First-principles data

compound	space group	system	method	remark	theoretical E_gap [eV]	experimental value
Cu6 Ta1 Ti2 (101̄0)	P6/mmm, hexagonal	film thickness 12.6 Å	hybrid DFT (HSE06)	-	0.00	-
Cu1 Pt1 Sb1 (0 0 1)	Cmce, orthorhombic	film thickness 6.4 Å	hybrid DFT (HSE06)	-	0.00	-
Au3 Ca2 Zn6	P6̄2m, hexagonal	-	r2SCAN+SOC	-	0.00	-
Ag1 Ca2 Se4 Y1	P2/m, monoclinic	-	B1WC	-	1.60	-
Al1 In2 P3 (1 1 0)	Cmc2₁, orthorhombic	film thickness 11.9 Å	hybrid DFT (HSE06)	-	2.37	-
I1 P1 Sr1 Zr1 (112̄0)	R3m, rhombohedral	film thickness 8.1 Å	DFT (LDA)	doubtful: the gap is so narrow that the bands may be crossed or inverted	0.05	-
Mg3MoN4	C2/m	(100) surface, 9.0 Å film	DFT (PBEsol)	-	2.25	-
Ir1 Ta8	I4/mmm, tetragonal	-	hybrid DFT (HSE06)	-	0.00	-
N2 Ti1 Zr1 (101̄0)	P3̄m1, trigonal	film thickness 9.0 Å	DFT (PBEsol)	-	0.00	-
Fe5Si	P4/mmm	(110) surface, 7.9 Å film	hybrid DFT (HSE06)	-	0.00	-
Ag1 Mg2 Ni1	Fm3̄m, cubic	-	hybrid DFT (HSE06)	-	0.00	-
C₃NH₅Br	P1̄, triclinic	2D sheet, 1 monolayer	HISS	-	5.46	-
Cd1 S2 Zn1	Pmc2₁, orthorhombic	-	evGW0@PBEsol	-	2.66	-
Ge2 La1 Ni1 (0 0 1)	Cmcm, orthorhombic	film thickness 4.2 Å	DFT (r2SCAN)	-	0.00	-
I1 K1 O3	Pmn2₁, orthorhombic	-	evGW0@r2SCAN	-	4.36	I1 K1 O3 (P1): optical gap = 4.02 eV (single crystal, 298 K, optical absorption edge)
Cu6 Mn1 Pt2 (1 0 0)	C2/m, monoclinic	film thickness 15.8 Å	DFT (r2SCAN)	not the ground state	0.00	-
Ca2 Rh1 (1 0 1)	I4/mcm, tetragonal	film thickness 4.6 Å	hybrid DFT (HSE06)	-	0.00	-
Ba1 F8 Sn2 V1 (0 1 0)	P1̄, triclinic	film thickness 5.5 Å	hybrid DFT (HSE06)	-	2.34	-
K1 Li2 Sb1	-	(010) slab, thickness ≈ 14 Å, indices referred to the ordered cell	HISS+SOC	-	1.73	-
O6 Sb1 Te1 Tl1 (112̄0)	P312, trigonal	film thickness 7.9 Å	HISS	-	3.98	-
CaVGe3	P63/mmc	(10-10) surface, 21.3 Å film	HISS	-	0.00	-
Ir1 La1 (101̄0)	P6₃/mmc, hexagonal	film thickness 7.7 Å	DFT (r2SCAN)	-	0.00	-
Ag2 Mg1 Zn1 (1 1 0)	Fm3̄m, cubic	film thickness 11.3 Å	vdW-DF3-opt2	-	0.00	-
Mn6 Mo1 Ti5	Immm, orthorhombic	-	DFT (LDA)	-	0.00	-
GaAl3As3Sb	P3m1	(11-20) surface, 10.2 Å film	HISS	-	1.89	-
Ca1 Ge1 Ni1	P4/nmm, tetragonal	-	HISS	-	0.00	-
GeBiSbSe4	Pm	-	HSE03	-	0.36	-
Ni1 Sn1	P6/mmm, hexagonal	-	DFT (PBEsol)	-	0.00	-
I6 Na2 Pt1	R3̄, rhombohedral	2D sheet, 1 monolayer	r2SCAN+D3(BJ)	-	1.69	-
Br2 Li1 Rb1 (0 0 1)	P4/nmm, tetragonal	film thickness 9.6 Å	hybrid DFT (HSE06)	-	5.01	-
Au6 Ba1 Ga4 Sr1	P6/mmm, hexagonal	-	DFT (r2SCAN)	-	0.00	-
Hf1 Ir2 Sc2	P3̄m1, trigonal	-	hybrid DFT (HSE06)	-	0.00	-